1. gas-phase dissociative electron attachment e⁻ + SbH2(tBu) → SbH2 + tBu⁻: B2GP-PLYP-D3(BJ)//ωB97X-D3(BJ) (remark: not checked against measurements) thermochemical threshold energy at 0 K 2.19 eV
2. monoclinic ZrHfO4 (Pc), F_O, polar orthorhombic phase, Hf and Zr in alternate (001) planes, charge 0, spin 1/2, on the O site with 1 Hf and 2 Zr at a mean 2.11 Å, about C1 symmetry, nucleus: O with 2 Zr at 2.01 to 2.21 Å and 1 Hf at 2.09 Å, 2.21 Å from the atom with the most spin: PBEsol on HSE06 geometries isotropic ¹⁷O hyperfine coupling a -2.94 MHz, axial ¹⁷O hyperfine coupling b (A∥ = a + 2b) -3.00 MHz, quadrupole coupling eQVzz/h of ¹⁷O 1.30 MHz, net spin on the atom (in its Voronoi cell) 0.049 electrons
3. a-SiO2 (4.1 OH/nm²), band of the bend of OH bonded to Si (the 4th highest in wavenumber of 4 such; 4 modes per cell) at the reacting site before the step O-H* + HfCl4 → O-HfCl3* + HCl, lateral cell size 1.5 nm²: GGA-PBEsol (remark: such values missed their lab check in r2SCAN+rVV10; one small patch, and a learned potential made the glass) harmonic wavenumber (intensity-weighted mean) 857 cm-1
4. cubic Ir4Ca3Si4 (I-43m), DFT-r2SCAN optimised crystal structure: PBEsol + Boltzmann transport with a constant mean free path (remark: the same calculation in r2SCAN missed its lab check) ordinary weak-field Hall coefficient at 295 K (negative if electron-like) -1.90 ×10⁻¹⁰ m³/C
5. 4H-SiC, Na_C, 4H, C(h) site, q = +3, Na off-site in an interstitial-vacancy-like geometry, no phonon-carrier scattering, n_def = 1e20 cm⁻³: HSE06 (partly with r2SCAN force constants) + T-matrix and Boltzmann transport (remark: the same calculation in r2SCAN missed its lab check on dopants that give free carriers; the defect's scattering is probably a little low; from a small supercell, whose images affect the defect strongly) lattice thermal conductivity at 300 K (perpendicular to c) 135 W/(m K), lattice thermal conductivity at 300 K (along c) 125 W/(m K)
6. WOF3 adsorbate on W(110): detailed balance with unit sticking on rev-vdW-DF2 (remark: this method missed its lab check on binding energies) log10 of the desorption rate constant in s⁻¹ (200 °C) -29.0, log10 of the desorption rate constant in s⁻¹ (300 °C) -20.6, log10 of the desorption rate constant in s⁻¹ (400 °C) -14.8
7. amorphous HfO2 surface with an OH density of 6.7 nm⁻², reaction O-H* + SiPh(OMe)3 → O-SiPh(OMe)2* + MeOH (SiPh(OMe)3 = trimethoxy(phenyl)silane), surface cell area 1.19 nm², p = 10 Pa: transition-state theory on r2SCAN+rVV10 (remark: this method missed its lab check on sticking probabilities; includes a surface proton's move; one patch of a glass that a learned potential made; the saddle covers only part of the step) Arrhenius activation energy of the reaction from the adsorbed state (250 °C) 0.70 eV, log10 of the prefactor of the reaction from the adsorbed state in s⁻¹ (250 °C) 13.1, log10 of the rate constant of the reaction from the adsorbed state in s⁻¹ (250 °C) 6.4
8. amorphous oxide of In and Ga in the atomic ratio 1:2, O atom (bonded to 1 In and 2 Ga; 3.05 Å from the defect) at an O vacancy (charge +2; the missing O was bonded to 2 In and 1 Ga; nearest metals Ga at 2.1 Å, In at 2.4 Å, In at 2.7 Å, Ga at 3.0 Å and Ga at 3.4 Å): HSE06 on r2SCAN geometries (remark: such values missed their lab check; a learned potential made the glass) quadrupole coupling C_Q of ¹⁷O 6.32 MHz